When Co3Ni5Si4 (space group P3m1) (on the lattice of Co3Ni5Ge4) is calculated with BEEF-vdW, the mean density of states in a window of roughly ±0.4 eV centred on EF is 0.742 states/eV per atom, the spin polarization near the Fermi level is -10.49 % and the highest spin magnetic moment among all atomic sites is 0.479 Bohr magnetons.
We ran HLE17 on Y2ScInN4 (space group I-4m2, No. 119) and found that its strong optical absorption onset E_onset at 10 μm⁻¹ is 2.149 eV, its reflectance R at λ = 589 nm is 31.18 %, its n at 589 nm is 3.472, its imaginary refractive index (589 nm) is 0.426, its n at 193 nm is 1.780 and its imaginary refractive index (193 nm) is 1.368.
We ran PBEsol on FeNi5 (space group P-62m, No. 189) and found that its atomic volume is 10.5 Å3/atom.
When layered perovskite Sr2VO4 ((001) biaxial strain, ε = +0.75%) is calculated with CHGNet 0.3.0 (machine-learned potential), the elastic strain energy is 0.471 meV atom⁻¹ and the mean in-plane stress (negative in compression) is 0.542 GPa.
When Pt3Ag5 (space group R-3m, No. 166) is calculated with r²SCAN, the unit-cell edge length a is 5.650 Å, the lattice parameter c is 14.18 Å, the density ρ is 14.29 g/cm^3, the average nearest-neighbor distance is 2.825 Å and the smallest separation between any platinum atom and another atom is 2.825 Å.
We ran r²SCAN on CH3N3O2Se (space group P-1, No. 2) ((010) biaxial strain, ε = +0.8%) and found that its calculated energy band gap is 4.07 eV.
We ran PBEsol on V2WO8 (space group Cmm2) (-1% biaxial strain in the (001) plane) and found that its harmonic mean of the directional hole effective masses is 1.820 m₀, its elastic strain energy is 3.228 meV atom⁻¹ and its mean in-plane stress (negative in compression) is -3.947 GPa.
We ran PET-MAD-S 1.6+D3(BJ) (machine-learned potential) on KNaLiCu3P2 (space group R3m, No. 160) and found that its atomic volume is 17.9 Å3/atom.
We ran CHGNet 0.3.0 (machine-learned potential) on chalcopyrite cadmium germanium phosphide ((001) biaxial strain, ε = +3%) and found that its elastic strain energy is 2.459 meV atom⁻¹ and its mean in-plane stress (negative in compression) is 0.532 GPa.
When Li2InBiCl6 (space group R-3) is calculated with mBJ, the effective mass of electrons is 1.24 m₀.
We ran LDA+U on CuS2O7 (space group P-1) (at 9 GPa) and found that its net spin moment is 0.10 μB per atom.
When Cu3O2 (space group R-3m, No. 166) is calculated with PBEsol, the polycrystalline transverse sound velocity is 1.329 km/s and the Debye temperature from elastic constants is 194.2 K.
We ran r²SCAN on TiPd4Ge3 (space group I4/mmm) and found that its density ρ is 9.340 g/cm^3, its average nearest-neighbor distance is 2.682 Å, its unit-cell edge length a is 4.526 Å, its lattice parameter c is 12.00 Å and its mean distance d_avg of the 8 nearest atoms from the Pd site is 2.716 Å.
When Zr3SSe3Te2 (space group P3m1) (-2.4% biaxial strain in the (0001) plane) is calculated with r2SCAN+D3(BJ), the mean density of states in a window of roughly ±0.2 eV centred on EF is 0.232 states/eV per atom, the elastic strain energy is 12.83 meV atom⁻¹ and the mean in-plane stress (negative in compression) is -3.086 GPa.
We ran r²SCAN on TaAu2 (space group Immm, No. 71) and found that its mean density of states in a window of roughly ±0.2 eV centred on EF is 0.365 states/eV per atom and its average Fermi velocity is 5.077 10⁵ m/s.
We ran MS1 on In5AlN4Sb2 (space group P3m1, No. 156) and found that its atomic volume is 19.0 Å3/atom.
We ran LDA on In4N2AsSb (space group Pmm2, No. 25) and found that its atomic volume is 21.9 Å3/atom.
When C46H44N6S2 (space group P-1, No. 2) is calculated with r2SCAN+D3(BJ) (remark: doubtful), the orientationally averaged electronic relative permittivity εr,∞ is 4.948 and the direction-averaged n(0) is 2.224.
When ScTiP2 (space group R-3m, No. 166) is calculated with PBEsol, the mean density of states in a window of roughly ±0.2 eV centred on EF is 0.506 states/eV per atom, the average Fermi velocity is 4.374 10⁵ m/s, the arithmetic mean of the Voigt and Reuss shear moduli is 76.24 GPa, the modulus of elasticity (Hill average) is 190.0 GPa, the elastic stiffness c11 is 220.6 GPa and the elastic stiffness c12 is 62.36 GPa.
When Na2AuBi3ZrS8 (space group C2/m) is calculated with WC (remark: doubtful: it includes the strain energy of another functional's geometry), the formation energy is -0.80 eV atom⁻¹.
When Lu3FeO6 (space group Cmc21, No. 36) (in the unit cell of La3FeO6) is calculated with HSE06 (remark: doubtful: a control may not isolate what it is meant to, or may not be quite as described), the calculated energy band gap is 3.90 eV.
When ScHfPt4Si2 (space group Amm2, No. 38) is calculated with r2SCAN+rVV10, the formation energy is -1.17 eV atom⁻¹.
When Rb6H4ClF (space group C2/m) (on the lattice of K6H4ClF) is calculated with HSE06 (remark: doubtful), the harmonic mean of the directional hole effective masses is 1.665 m₀.
We ran PET-MAD-S 1.6 (machine-learned potential) on CaSb4 (space group P21/c, No. 14) and found that its atomic volume is 36.0 Å3/atom.